cubic Ag (elemental silver) (Fm-3m), self-supporting film (orientation (111), thickness 0.47 nm), 2-monolayer film, J ∥ [1-21], 300 K; PBEsol on rescaled r²SCAN geometries (remark: not checked against measurements); conductance per unit width in the ballistic limit (Fermi energy shifted by -0.2 eV) 5.43 G₀/nm; conductance per unit width in the ballistic limit (Fermi energy shifted by -0.1 eV) 5.64 G₀/nm; conductance per unit width in the ballistic limit (Fermi energy shifted by +0.1 eV) 5.80 G₀/nm; conductance per unit width in the ballistic limit (Fermi energy shifted by +0.2 eV) 5.69 G₀/nm
MoP (P-6m2), free-standing 1.75 nm thick (0001) film, 11 atomic layers, both faces P-terminated, 300 K, current along [1-100]; PBEsol + non-self-consistent spin-orbit coupling on rescaled r²SCAN geometries (remark: not checked against measurements); width-normalized ballistic conductance 11.6 G₀/nm; ballistic conductance per unit area 0.519 ×10¹⁵ S/m²; specific ballistic conductance (G/A) divided by its bulk value 0.837; bulk-normalized conductivity (CRTA, same τ as bulk) 0.513
cubic IrAl (Pm-3m), self-supporting film (orientation (111), thickness 3.03 nm), 35-atomic-layer slab, Al termination on both surfaces, 300 K, current ∥ [10-1]; PBEsol on rescaled r²SCAN geometries (remark: not checked against measurements); conductance per unit width in the ballistic limit (Fermi energy shifted by -0.2 eV) 13.8 G₀/nm; conductance per unit width in the ballistic limit (Fermi energy shifted by -0.1 eV) 12.2 G₀/nm; conductance per unit width in the ballistic limit (Fermi energy shifted by +0.1 eV) 11.7 G₀/nm; conductance per unit width in the ballistic limit (Fermi energy shifted by +0.2 eV) 11.9 G₀/nm
cubic Al3Sc (scandium trialuminide) (Pm-3m), self-supporting film (orientation (110), thickness 0.43 nm), 3-atomic-layer slab, Al termination on both surfaces, 300 K, current ∥ [1-10]; r2SCAN (remark: not checked against measurements; magnetic here, unlike the bulk, perhaps spuriously; functionals differ widely on its moments); conductance per unit width in the ballistic limit (Fermi energy shifted by -0.2 eV) 3.50 G₀/nm; conductance per unit width in the ballistic limit (Fermi energy shifted by -0.1 eV) 3.26 G₀/nm; conductance per unit width in the ballistic limit (Fermi energy shifted by +0.1 eV) 2.91 G₀/nm; conductance per unit width in the ballistic limit (Fermi energy shifted by +0.2 eV) 2.75 G₀/nm
MoSi2 (I4/mmm), free-standing 1.19 nm thick (101) film, 12 atomic layers, both faces Si-terminated and cut 0.99 Å above the next Mo layer, 300 K, current along [1-1-1]; PBEsol on rescaled r²SCAN geometries (remark: not checked against measurements); width-normalized ballistic conductance 6.33 G₀/nm; ballistic conductance per unit area 0.415 ×10¹⁵ S/m²; specific ballistic conductance (G/A) divided by its bulk value 2.67; bulk-normalized conductivity (CRTA, same τ as bulk) 1.44
orthorhombic NiSi (nickel monosilicide) (Pnma), self-supporting film (orientation (001), thickness 0.84 nm), 12 atomic layers, Si termination top and bottom, bulk-truncated d12(Si–Ni) = 0.59 Å, ordered N adatoms (5.9 nm⁻²) on the top face only, 300 K, I ∥ [010]; PBEsol on rescaled r²SCAN geometries (remark: not checked against measurements); conductance per unit width in the ballistic limit (Fermi energy shifted by -0.2 eV) 7.04 G₀/nm; conductance per unit width in the ballistic limit (Fermi energy shifted by -0.1 eV) 7.24 G₀/nm; conductance per unit width in the ballistic limit (Fermi energy shifted by +0.1 eV) 7.18 G₀/nm; conductance per unit width in the ballistic limit (Fermi energy shifted by +0.2 eV) 7.08 G₀/nm
tetragonal WSi2 (tungsten disilicide) (I4/mmm), self-supporting film (orientation (101), thickness 0.59 nm), 6-atomic-layer slab, both surfaces Si-terminated, unrelaxed spacing of 0.99 Å to the subsurface W layer, T = 300 K, transport along [1-1-1]; PBEsol + non-self-consistent spin-orbit coupling on rescaled r²SCAN geometries (remark: not checked against measurements); width-normalized ballistic conductance 5.31 G₀/nm; ballistic conductance per unit area 0.693 ×10¹⁵ S/m²; specific ballistic conductance (G/A) divided by its bulk value 4.23; bulk-normalized conductivity (CRTA, same τ as bulk) 1.92
tetragonal NbAs (niobium arsenide) (I4_1md), self-supporting film (orientation (001), thickness 0.59 nm), asymmetric slab of 4 atomic layers, ordered F adlayer (8.3 atoms/nm²) on the Nb-terminated top surface, 300 K, transport along the higher-conductivity in-plane <100> direction; r2SCAN (remark: not checked against measurements; magnetic here, unlike the bulk, perhaps spuriously; functionals differ widely on its moments); conductance per unit width in the ballistic limit (Fermi energy shifted by -0.2 eV) 3.88 G₀/nm; conductance per unit width in the ballistic limit (Fermi energy shifted by -0.1 eV) 3.20 G₀/nm; conductance per unit width in the ballistic limit (Fermi energy shifted by +0.1 eV) 2.56 G₀/nm; conductance per unit width in the ballistic limit (Fermi energy shifted by +0.2 eV) 3.02 G₀/nm
cubic ZrN (zirconium mononitride) (Fm-3m), self-supporting film (orientation (110), thickness 0.65 nm), 4-monolayer film, J ∥ [001], 300 K; PBEsol + non-self-consistent spin-orbit coupling on rescaled r²SCAN geometries (remark: not checked against measurements; functionals differ widely on its moments); width-normalized ballistic conductance 4.29 G₀/nm; ballistic conductance per unit area 0.516 ×10¹⁵ S/m²; specific ballistic conductance (G/A) divided by its bulk value 0.490; bulk-normalized conductivity (CRTA, same τ as bulk) 0.286
hexagonal Ru (ruthenium metal) (P6_3/mmc), self-supporting film (orientation (11-20), thickness 1.22 nm), 9-monolayer film, J ∥ [0001], 300 K; r2SCAN (remark: not checked against measurements; magnetic here, unlike the bulk, perhaps spuriously; functionals differ widely on its moments); conductance per unit width in the ballistic limit (Fermi energy shifted by -0.2 eV) 15.7 G₀/nm; conductance per unit width in the ballistic limit (Fermi energy shifted by -0.1 eV) 16.3 G₀/nm; conductance per unit width in the ballistic limit (Fermi energy shifted by +0.1 eV) 17.9 G₀/nm; conductance per unit width in the ballistic limit (Fermi energy shifted by +0.2 eV) 17.7 G₀/nm
cubic Cu (copper) (Fm-3m), self-supporting film (orientation (100), thickness 0.72 nm), 4-atomic-layer slab, ordered N adsorption on the top side at a coverage of 7.8 × 10¹⁴ atoms/cm², conduction along [001] at 300 K; RPBE on rescaled r²SCAN geometries (remark: not checked against measurements); conductance per unit width in the ballistic limit (Fermi energy shifted by -0.2 eV) 5.58 G₀/nm; conductance per unit width in the ballistic limit (Fermi energy shifted by -0.1 eV) 5.25 G₀/nm; conductance per unit width in the ballistic limit (Fermi energy shifted by +0.1 eV) 5.21 G₀/nm; conductance per unit width in the ballistic limit (Fermi energy shifted by +0.2 eV) 5.22 G₀/nm
Co (P63/mmc), free-standing 2.97 nm thick (0001) film, 15 atomic layers, 300 K, current along [11-20]; PBEsol (remark: not checked against measurements); conductance per unit width in the ballistic limit (Fermi energy shifted by -0.2 eV) 41.3 G₀/nm; conductance per unit width in the ballistic limit (Fermi energy shifted by -0.1 eV) 42.2 G₀/nm; conductance per unit width in the ballistic limit (Fermi energy shifted by +0.1 eV) 44.5 G₀/nm; conductance per unit width in the ballistic limit (Fermi energy shifted by +0.2 eV) 46.8 G₀/nm
cubic RhAl (rhodium aluminide) (Pm-3m), self-supporting film (orientation (110), thickness 0.63 nm), 3-atomic-layer slab, ordered O adsorption on the top side at a coverage of 8 × 10¹⁴ atoms/cm², conduction along [1-10] at 300 K; RPBE on rescaled r²SCAN geometries (remark: not checked against measurements); conductance per unit width in the ballistic limit (Fermi energy shifted by -0.2 eV) 3.66 G₀/nm; conductance per unit width in the ballistic limit (Fermi energy shifted by -0.1 eV) 3.16 G₀/nm; conductance per unit width in the ballistic limit (Fermi energy shifted by +0.1 eV) 3.03 G₀/nm; conductance per unit width in the ballistic limit (Fermi energy shifted by +0.2 eV) 3.12 G₀/nm
cubic Pt (platinum) (Fm-3m), self-supporting film (orientation (111), thickness 1.13 nm), 5-monolayer film, J ∥ [1-21], 300 K; RPBE on rescaled PBEsol geometries (remark: not checked against measurements); conductance per unit width in the ballistic limit (Fermi energy shifted by -0.2 eV) 25.1 G₀/nm; conductance per unit width in the ballistic limit (Fermi energy shifted by -0.1 eV) 27.4 G₀/nm; conductance per unit width in the ballistic limit (Fermi energy shifted by +0.1 eV) 20.8 G₀/nm; conductance per unit width in the ballistic limit (Fermi energy shifted by +0.2 eV) 18.3 G₀/nm
tetragonal TiAl (titanium aluminide) (P4/mmm), self-supporting film (orientation (111), thickness 0.46 nm), 2 atomic monolayers, 300 K, J ∥ [1-10], 4-atom cell indexing; r2SCAN (remark: not checked against measurements; a lower magnetic state may have been missed; magnetic here, unlike the bulk, perhaps spuriously); width-normalized ballistic conductance 4.63 G₀/nm; ballistic conductance per unit area 0.776 ×10¹⁵ S/m²; specific ballistic conductance (G/A) divided by its bulk value 0.923; bulk-normalized conductivity (CRTA, same τ as bulk) 0.907; ratio of majority-spin to total ballistic conductance 43 %
orthorhombic TiSi2 (titanium disilicide) (Fddd), self-supporting film (orientation (001), thickness 0.64 nm), axes a, b, c in increasing length, film of 3 atomic layers with an ordered Cl adsorbate layer of 5.1 atoms per nm² on top, conduction along [100] at 300 K; PBEsol on rescaled r²SCAN geometries (remark: not checked against measurements); conductance per unit width in the ballistic limit (Fermi energy shifted by -0.2 eV) 2.97 G₀/nm; conductance per unit width in the ballistic limit (Fermi energy shifted by -0.1 eV) 3.77 G₀/nm; conductance per unit width in the ballistic limit (Fermi energy shifted by +0.1 eV) 5.18 G₀/nm; conductance per unit width in the ballistic limit (Fermi energy shifted by +0.2 eV) 5.05 G₀/nm